Rh5Co [P-3m1], (10-10) surface, 6.9 Å film; PET-OMat-S (machine-learned potential); E_surf 2.27 J/m2
LiTaRuSi [F-43m], (110) surface, 10.6 Å film; DFT-PBEsol; E_surf 2.39 J/m2